Computed values

Crystal & System & Theory & Remark & Result \\
\hline
amorphous InGaZnO_x (In/Ga/Zn molar ratio 4/2/3) & O atom (bonded to 2 In and 2 Zn; 2.64 Å from the defect) at an O vacancy holding one H (charge +1; as H on metal; the missing O was bonded to 2 In and 1 Zn; nearest metals In at 2.0 Å, Zn at 2.1 Å, In at 2.1 Å, Ga at 3.5 Å and In at 3.5 Å) & LAK on r²SCAN geometries & such values missed their lab check; a learned potential made the glass & C_Q(¹⁷O) 1.49 MHz \\
amorphous InGaZnO_x (In/Ga/Zn molar ratio 10/1/1) & O atom (bonded to 3 In and 1 Zn; 3.50 Å from the defect) at interstitial H (charge -1; as a hydroxyl; nearest metals In at 2.6 Å, In at 2.6 Å, In at 2.6 Å, In at 2.7 Å and In at 3.4 Å) & r2SCAN meta-GGA & such values missed their lab check; a learned potential made the glass; it may ionize in a larger cell; metals trap two of the electrons, and in HSE06 such forms are almost never as stable as charge +1 & C_Q(¹⁷O) 1.88 MHz; quadrupole asymmetry parameter η 0.49 \\
amorphous InGaZnO_x (In/Ga/Zn molar ratio 4/1/1) & O atom (bonded to 4 In; 2.71 Å from the defect) at an O vacancy (charge +2; the missing O was bonded to 3 In and 1 Ga; nearest metals In at 2.2 Å, In at 2.3 Å, In at 2.4 Å, Ga at 2.4 Å and In at 3.1 Å) & HSE06 on r²SCAN geometries & such values missed their lab check; a learned potential made the glass & C_Q(¹⁷O) 3.63 MHz \\
a-InGaZnO$_{4}$ & O atom (bonded to 2 In, 1 Ga and 1 Zn at 1.93 to 2.34 Å), defect-free, quenched sample 1 & HSE06 on r²SCAN geometries & such values missed their lab check; a learned potential made the glass & C_Q(¹⁷O) 4.95 MHz \\